| Formula | Space group | Functional | Electron effective mass m* [m0] |
|---|---|---|---|
| CsTlBr2 | R-3m | r2SCAN+rVV10 | 0.48 |
| SrHf7O15 | P-1 | r²SCAN | 25.00 |